Computed values

PBEsol+SOC predicts that the orthorhombic La2AlSi(010) surface [Amm2] (thickness t = 11.2 Å) has a surface energy per unit area of 1.2 J/m^2.